Calculated properties

crystal; space group; case; theory; electron affinity (EA) [eV]
Ge2Bi2Se5; Cm; (010) surface, 8.6 Å film; GGA-PBEsol; 4.38